Computed values

## amorphous SiO$_2$ surface with an OH density of 4.1 nm⁻², etch step (*O)2SiF(OH) + HF(g) + NH3(g) → (*O)SiF2(OH) + *OH + NH3(g) (HF breaking the Si-O back bond, with NH3 as the proton's relay), starting geometry around one Si atom: Si-F bond of 1.59 Å, Si-O bonds of 1.59, 1.61 and 1.63 Å, in a cell of 1.45 nm²
ωB97M-V//r2SCAN+rVV10 results
remark: not checked against measurements; one patch of a glass that a learned potential made; one site of one small amorphous model; the reference surface relaxed to a lower form; the surface is metastable, as it has a lower form
initial-state coadsorption energy E$_{coads}$ for both molecules (negative values indicate binding): -1.40 eV
reaction energy from the separated reactants to the separated products: -0.38 eV
overall reaction energy at the most favorable site found, separated reactants to separated products: -0.69 eV
reaction energy before product desorption, relative to the separated reactants: -1.10 eV